DFT results

PBEsol run on tiemannite (mercury selenide), P = 8 GPa finished: bulk modulus = 89 GPa [observed: HgSe (F-43m) at ambient pressure: bulk modulus 53.8 GPa]
PBEsol run on C2TaZr in P4/mmm, (1,1) superlattice finished: density = 10.49 g/cm³, mean distance to the nearest neighbour = 2.263 Å, lattice constant a = 3.219 Å, lattice constant c = 4.526 Å, mean distance from Zr to its 6 nearest neighbours = 2.272 Å, mean distance from Ta to its 6 nearest neighbours = 2.272 Å
PBE run on C3Hf2Ti in P-3m1 finished: volume = 11.8 Å³ per atom
r2SCAN run on Al2CaGa2 in P-3m1 finished: resistivity times mean free path, ρλ (along c) = 27.65 10⁻¹⁶ Ω m²